Computed values

- m-HfO2, silicon–silicon complex (SiHf–SiHf), ground-state configuration in each charge state: DFT (r2SCAN) (remark: not checked against measurements) transition level above valence band (+1/0) 0.25 eV, pressure coefficient of the transition level's height above the valence band (+1/0) 4 meV/GPa, pressure coefficient of the transition level's depth below the conduction band (+1/0) 2 meV/GPa